Task: estimate the PBEsol result for Ag located at the Σ5 (001) twist grain boundary of fcc Cu (1 solute atom per 0.64 nm²) (remark: only its sign in r2SCAN was checked against measurements).
Answer: Rice-Wang change in work of separation per solute atom, solute at its most stable site on either fracture surface (negative if embrittling) -0.17 eV

Task: estimate the RPBE result for W at the Σ3 (112)[1-10] symmetric tilt grain boundary in fcc Ir (one solute atom per 0.72 nm²) (remark: only its sign in r2SCAN was checked against measurements).
Answer: Rice-Wang change in work of separation per solute atom, solute at its most stable site on either fracture surface (negative if embrittling) -0.26 eV

Task: estimate the RPBE result for copper at the Σ9 (114)[11̄0] symmetric tilt grain boundary in fcc rhodium (1 solute atom per 1.23 nm²) (remark: only its sign in r2SCAN was checked against measurements; the fracture surfaces are metastable).
Answer: Rice-Wang change in work of separation per solute atom, solute at its most stable site on either fracture surface (negative if embrittling) -0.41 eV

Q: What does PBEsol give for W on the Cu sublattice at the Σ5 (310)[001] symmetric tilt GB of θ-phase CuAl₂ (1 solute atom per 0.91 nm²) (remark: not checked against measurements)?
A: The Rice-Wang change in work of separation per solute atom, solute at its most stable site on either fracture surface (negative if embrittling) is 0.08 eV.

Task: estimate the RPBE result for S substituting for Ti at the metastable form of the coincidence interface of C54 TiSi2(001) with N-terminated TiN(111) (one solute atom per 1.38 nm², matched at 7:19 surface cells, rotated by 4.2°, TiN strained by -3.1% and -3.6%, with a the shortest axis and c the longest) (remark: the same calculation in r2SCAN missed its lab check; an idealized interface, with no sites tried inside the TiN; the clean interface may be only metastable; the fracture surfaces are metastable; the conductor would break within itself first).
Answer: Rice-Wang change in work of separation per solute atom, solute on the TiSi₂ fracture surface (negative if embrittling) -4.95 eV

Q: What does RPBE give for a P_Sc substitutional defect at the Σ3 (112)[11̄0] symmetric tilt GB in Al₃Sc (L1_2) (1 solute atom per 1.64 nm²) (remark: not checked against measurements; the cut leaves faces that lie above the crystal's plain ones)?
A: The Rice-Wang change in work of separation per solute atom, solute at its most stable site on either fracture surface (negative if embrittling) is -1.22 eV.

Task: estimate the r2SCAN result for Cu at the Σ11 (332)[1-10] symmetric tilt grain boundary in bcc Mo (one solute atom per 0.93 nm²) (remark: only its sign was checked against measurements).
Answer: Rice-Wang change in work of separation per solute atom, solute at its most stable site on either fracture surface (negative if embrittling) -0.29 eV and ΔW_sep per unit area with the solute on its preferred fracture surface, at the most stable site -0.05 J/m²

Q: What does PBEsol give for Ag-segregated Cu(111)/3C-SiC(1̄1̄1̄) coincidence interface, C-terminated (one solute per 0.72 nm² of interface, lattice-matched at 13:9 surface cells with a 13.9° twist, mismatch strain of -1.4% and -1.4% taken up by SiC) (remark: the same calculation in r2SCAN missed its lab check; an idealized interface, with no sites tried inside the SiC)?
A: The Rice-Wang change in work of separation per solute atom, solute on the Cu fracture surface (negative if embrittling) is -0.50 eV.

Q: What does r2SCAN give for substitutional S on Si sites at the MoSi₂(110)/TaN(0001) interface (tetragonal MoSi₂, Ta-terminated WC-type TaN) (one solute per 0.71 nm² of interface, lattice-matched at 4:9 surface cells with a 0.1° twist, mismatch strain of 2.8% and 2.5% taken up by TaN) (remark: this method missed its lab check; an idealized interface, with no sites tried inside the TaN; the host has moments that may be an artifact; the conductor would break within itself first)?
A: The Rice-Wang change in work of separation per solute atom, solute on the TaN fracture surface (negative if embrittling) is -3.75 eV and the ΔW_sep/A, solute on the TaN fracture surface is -0.85 J/m².

Task: estimate the RPBE result for the B atom at the Mo/Ta coincidence interface with Mo(110) ∥ bcc Ta(110) (Γ = 1/0.63 atoms/nm², 9:8 interface supercell, twisted by 19.5°, Ta lattice strained 1.1% and 1.1%) (remark: the same calculation in r2SCAN missed its lab check; an idealized interface, with no sites tried inside the Ta; an atom of the conductor has entered the other material).
Answer: Rice-Wang change in work of separation per solute atom, solute on the Mo fracture surface (negative if embrittling) -0.58 eV

Q: What does r2SCAN give for interfacial N in the Ir(111)/SiO₂(0001) coincidence interface (crystalline SiO₂, α-quartz structure, O-terminated) (one solute per 0.83 nm² of interface, lattice-matched at 13:4 surface cells with a 13.9° twist, mismatch strain of -0.4% and -0.4% taken up by SiO₂) (remark: this method missed its lab check; an idealized interface, with no sites tried inside the SiO2; the partner has distorted; the fracture surfaces are metastable; the bare oxygen-rich face may have a lower form)?
A: The Rice-Wang change in work of separation per solute atom, solute on the Ir fracture surface (negative if embrittling) is -1.02 eV and the change in work of separation per area for cleavage that leaves the solute on iridium is -0.20 J/m².

Q: What does RPBE give for Ti on the W site at the (114)[11̄0] symmetric tilt grain boundary in C11b WSi₂ (1 solute atom per 0.82 nm²) (remark: not checked against measurements)?
A: The Rice-Wang change in work of separation per solute atom, solute at its most stable site on either fracture surface (negative if embrittling) is -0.27 eV.

Task: estimate the RPBE result for interstitial H segregated to the tetragonal MoSi₂(110)/TiN(111) interface with N termination of the TiN (one solute per 0.71 nm² of interface, lattice-matched at 4:9 surface cells with a 0.1° twist, mismatch strain of 0.9% and 0.6% taken up by TiN) (remark: the same calculation in r2SCAN missed its lab check; an idealized interface, with no sites tried inside the TiN; the fracture surfaces are metastable).
Answer: Rice-Wang change in work of separation per solute atom, solute on the MoSi₂ fracture surface (negative if embrittling) -0.71 eV

Task: estimate the PBEsol result for F at the Mo(110)/TaN(0001) coincidence interface with Ta-terminated WC-type TaN (one solute per 1.05 nm² of interface, lattice-matched at 15:14 surface cells with a 0.4° twist, mismatch strain of 1.4% and -0.7% taken up by TaN) (remark: the same calculation in r2SCAN missed its lab check; an idealized interface, with no sites tried inside the TaN).
Answer: Rice-Wang change in work of separation per solute atom, solute on the TaN fracture surface (negative if embrittling) -4.51 eV

Task: estimate the r2SCAN result for Bi at the Cu(111)/TaN(0001) coincidence interface with Ta-terminated WC-type TaN (one solute per 0.66 nm² of interface, lattice-matched at 4:3 surface cells with a 30° twist, mismatch strain of -0.6% and -0.6% taken up by TaN) (remark: this method missed its lab check; an idealized interface, with no sites tried inside the TaN; the host has moments that may be an artifact; the conductor would break within itself first).
Answer: Rice-Wang change in work of separation per solute atom, solute on the TaN fracture surface (negative if embrittling) -3.83 eV and ΔW_sep/A, solute on the TaN fracture surface -0.92 J/m²

Q: What does r2SCAN give for interstitial F at the coincidence interface of C54 TiSi2(001) with Si-terminated 3C-SiC(111) (1 solute per 0.59 nm², 3:7 surface-cell coincidence, twist 10.7°, SiC strain 1.6% and 1%, axes set so that a < b < c) (remark: this method missed its lab check; an idealized interface, with no sites tried inside the SiC; includes a transfer of charge that parted faces wouldn't have)?
A: The Rice-Wang change in work of separation per solute atom, solute on the SiC fracture surface (negative if embrittling) is -3.30 eV and the ΔW_sep/A, solute on the SiC fracture surface is -0.90 J/m².

Q: What does RPBE give for W segregated to the coincidence interface between Mo(110) and TiN(001) (one solute per 0.84 nm² of interface, lattice-matched at 12:10 surface cells with a 26.2° twist, mismatch strain of -1.9% and -4.1% taken up by TiN) (remark: the same calculation in r2SCAN missed its lab check; an idealized interface, with no sites tried inside the TiN; the fracture surfaces are metastable)?
A: The Rice-Wang change in work of separation per solute atom, solute on the TiN fracture surface (negative if embrittling) is 5.21 eV.

Task: estimate the r2SCAN result for interstitial F at the Σ5 (310)[001] symmetric tilt grain boundary in CsCl-type RhAl (one solute atom per 0.84 nm²) (remark: not checked against measurements).
Answer: Rice-Wang change in work of separation per solute atom, solute at its most stable site on either fracture surface (negative if embrittling) -2.24 eV, ΔW_sep per unit area with the solute on its preferred fracture surface, at the most stable site -0.43 J/m² and ΔE_seg,surf vs interstitial site in bulk RhAl, most stable site on either fracture surface, negative if bound -5.44 eV

Task: estimate the r2SCAN result for B substituting for Si at the (211) twin boundary in C11b MoSi₂ (1 solute atom per 0.85 nm²) (remark: not checked against measurements).
Answer: Rice-Wang change in work of separation per solute atom, solute at its most stable site on either fracture surface (negative if embrittling) 0.41 eV, ΔW_sep per unit area with the solute on its preferred fracture surface, at the most stable site 0.08 J/m² and E_seg^FS (substitutional in bulk MoSi₂ → lowest-energy site on either fracture surface, negative = bound) -0.68 eV

Task: estimate the r2SCAN result for C substituting for Si at the Σ11 (113)[1-10] symmetric tilt grain boundary in fluorite CoSi2 (one solute atom per 0.94 nm²) (remark: not checked against measurements; the host has moments that may be an artifact; the fracture surfaces are metastable).
Answer: Rice-Wang change in work of separation per solute atom, solute left in its as-cleaved position (negative if embrittling) 0.54 eV, change in work of separation per unit area (solute left in its as-cleaved position) 0.09 J/m² and free-surface segregation energy ΔE_seg^FS in CoSi₂, relative to the solute on a substitutional bulk site, with the solute where cleavage leaves it (negative = segregation favored) -0.85 eV

Q: What does r²SCAN+rVV10 give for Si at the coincidence interface of Cu(111) with two sheets of graphene (one solute atom per 0.66 nm², matched at 12:13 surface cells, rotated by 16.1°, graphene strained by -1.5% and -1.5%) (remark: the same calculation in r2SCAN missed its lab check; an idealized interface, with no sites tried inside the graphene)?
A: The change in work of separation per solute atom (Rice-Wang model, solute left on the graphene surface, negative for embrittlement) is 5.07 eV and the change in the work of separation per area (solute on the graphene fracture surface) is 1.23 J/m².

Task: estimate the RPBE result for S_Al at the Σ3 (111)[11̄0] STGB in CsCl-type NiAl (1 solute atom per 0.57 nm²) (remark: not checked against measurements).
Answer: Rice-Wang change in work of separation per solute atom, solute at its most stable site on either fracture surface (negative if embrittling) -2.29 eV

Q: What does PBEsol give for W at the coincidence interface of Rh(111) with Ti-terminated TiN(111) (one solute atom per 1.00 nm², matched at 16:13 surface cells, rotated by 13.9°, TiN strained by -0.4% and -0.4%) (remark: the same calculation in r2SCAN missed its lab check; an idealized interface, with no sites tried inside the TiN; the conductor would break within itself first)?
A: The Rice-Wang change in work of separation per solute atom, solute on the Rh fracture surface (negative if embrittling) is -0.47 eV.

Task: estimate the PBEsol result for interfacial Hf in the Cu(111)/N-TiN(111) coincidence interface (N-terminated TiN) (one solute per 0.66 nm² of interface, lattice-matched at 4:3 surface cells with a 30° twist, mismatch strain of -2.4% and -2.4% taken up by TiN) (remark: the same calculation in r2SCAN missed its lab check; an idealized interface, with no sites tried inside the TiN; the two sides sheared, so it depends on the coverage).
Answer: Rice-Wang change in work of separation per solute atom, solute on the Cu fracture surface (negative if embrittling) 2.64 eV